DFT results

At the DFT-LDA level, a (010) slab of Pb3SnSe4 (C2/m) (d_slab = 4.3 Å) shows an ionization potential of 4.90 eV.